Simulation summary

Task: estimate the r2SCAN+rVV10 result for Nb2Mn3Al (P63/mmc).
Answer: C*ab 3, lightness index L* 80, a* (redness/greenness) 2, b* color value (+ yellow, − blue) 2, smallest principal plasma frequency ħω_p 1.32 eV and median-to-maximum ratio of the plasma frequencies along the three principal axes 0.76

Q: What does r²SCAN give for Ti3TlN (Pm-3m)?
A: The C*ab is 5, the lightness index L* is 77, the a* (redness/greenness) is -4, the b* color value (+ yellow, − blue) is -2, the smallest principal plasma frequency ħω_p is 0.88 eV and the median-to-maximum ratio of the plasma frequencies along the three principal axes is 1.

Task: estimate the r²SCAN result for Li3Ti4O8 (R-3m).
Answer: C*ab 43, lightness index L* 45, a* (redness/greenness) 38, b* color value (+ yellow, − blue) 21, planar-surface αs 70 % and visible light transmission (VLT) at 10 nm film thickness 95 %

Task: estimate the r²SCAN result for Co2TiGe (F-43m).
Answer: C*ab 3, lightness index L* 76, a* (redness/greenness) 2, b* color value (+ yellow, − blue) 3, smallest principal plasma frequency ħω_p 1.77 eV and median-to-maximum ratio of the plasma frequencies along the three principal axes 0.85

Task: estimate the r²SCAN result for Zr4Co7Ge6 (Im-3m).
Answer: C*ab 3, lightness index L* 78, a* (redness/greenness) -1, b* color value (+ yellow, − blue) 3, smallest principal plasma frequency ħω_p 1.29 eV and median-to-maximum ratio of the plasma frequencies along the three principal axes 0.91